DFT results

hexagonal CoCu2 [P-62m], on the lattice of CoAl2 by HSE => calculated bandgap 0.0 eV
cubic ordered BaTe0.75S0.25 [Pm-3m] by rMS-RPBEl => calculated bandgap 2.1 eV
cubic NbIrCuAl [F-43m] by DFT-LDA => calculated bandgap 0.0 eV
tetragonal HfWGe2Si2 [P4mm] by rev-vdW-DF2 => calculated bandgap 0.0 eV
trigonal HfSn2S4Se2 [P-3m1] by HSE => calculated bandgap 1.5 eV
NbMoSe3Te [P3m1], -2% biaxial strain in the (0001) plane by HISS+SOC => calculated bandgap 0.0 eV
BC8 Si, +1% biaxial strain in the (111) plane, other dimensions held by WC => calculated bandgap 0.0 eV; vs lab value: unstrained Si (BC8, Ia-3): band gap 0.03 eV (direct)
tetragonal FePtAl2 [P4/mmm] by TPSS => calculated bandgap 0.0 eV
monoclinic GaAlSe3 [Cc], on the lattice of GaAlS3 by GW (G0W0@r²SCAN) => calculated bandgap 2.5 eV
orthorhombic Cu2HgGeSe2Te2 [Fmm2], +0.8% biaxial strain in the (010) plane by GGA-PBEsol => calculated bandgap 0.0 eV
InGaSe2 [P3m1], +4.5% shear strain between [11-20] and [0001] by vdW-DF => calculated bandgap 0.2 eV
CaCd2Zn2Te5 [R3m] by evGW0@r²SCAN => calculated bandgap 1.9 eV
monoclinic CoPt3 [C2/m], +2.4% biaxial strain in the (001) plane by HSE12s => calculated bandgap 0.0 eV
tetragonal CdBe4S4Se [I-4m2] by GGA-PBEsol => calculated bandgap 2.6 eV
hexagonal ZrS2 [P6_3mc], -3% biaxial strain in the (0001) plane by optB86b-vdW => calculated bandgap 0.7 eV; vs lab value: unstrained ZrS2 (P-3m1): band gap 1.7 eV
tetragonal Hf4RhCd [P4/mmm] by HSE => calculated bandgap 0.0 eV
tetragonal In4Bi3Sb [I4mm] by DFT-LDA => calculated bandgap 0.0 eV
trigonal NbMo3S2Se6 [P3m1] by HSE06+D3(BJ) => calculated bandgap 0.0 eV
monoclinic Ti4Rh3Au5 [C2/m] by rev-vdW-DF2 => calculated bandgap 0.0 eV
monoclinic BiScS3 [P2_1/m] by r²SCAN0 => calculated bandgap 3.1 eV
orthorhombic BaCaAu4Si4 [Cmmm] by TM => calculated bandgap 0.0 eV
tetragonal ZrTaNb [I4mm], on the lattice of TiTaNb by r²SCAN => calculated bandgap 0.0 eV
tetragonal Cu2GaAsSe4 [I-42m] by CAM-B3LYP => calculated bandgap 2.8 eV
tetragonal Mg2ZnO3 [P4/nmm], +1.5% uniaxial strain along [100] by GGA-PBEsol => calculated bandgap 2.2 eV